| compound | functional | unit-cell edge length a [angstrom] | unit cell dimension c [angstrom] | measured |
|---|---|---|---|---|
| cyclohexasulfur (S) | DFT-PBEsol | 10.417 | 4.386 | a = 10.9, c = 4.27 Å (rhombohedral) |